Computed values

| Crystal | Space group | Functional | Formation energy from the elements [eV atom⁻¹] |
|---|---|---|---|
| Co₂Al₃V₅O₂₀ | Cmcm, #63 | r²SCAN | -2.49 |